MACE-MPA-0 (machine-learned potential) gives WCu2Al (P4mm) a lowest zone-center optical phonon frequency (negative if imaginary) of 106.7 cm-1. SevenNet-l3i5 (machine-learned potential) predicts that AuAlSe2 (I-42d) (remark: without LO-TO splitting) has a highest Γ-point phonon frequency of 290 cm-1. GW (G0W0@PBEsol) gives trigonal Mg2SrAs2 (P-3m1) (+4.5% uniaxial strain along [0001]) a calculated band gap of 2.0 eV. HSE06 predicts that hexagonal Mn3Ge (P6_3/mmc) has a near-Fermi-level density of states (DOS, window half-width ≈ 0.2 eV) of 0.508 states/eV per atom, a spin polarization P close to the Fermi level of -50.60 % and a largest local spin magnetic moment μ_spin of 4.262 Bohr magnetons. Experimentally, it has an ordered moment of 2.4 μB (D0_19, for Mn, 77 K, composition Mn3.4Ge). r²SCAN predicts that rhombohedral AgPdSrMg (R3m) has an electrical resistivity at 300 K of 9 μΩ cm. PBEsol predicts that tetragonal Mg2RbCsAs2 (P4mm) has a conduction-band effective mass of 0.14 m0. PBEsol gives rhombohedral Sc3AlO6 (R3) a bulk modulus B0 of 193 GPa. r2SCAN+SOC gives tetragonal BAl4As4Sb (I-4m2) a mean atomic volume of 22 Å3/atom.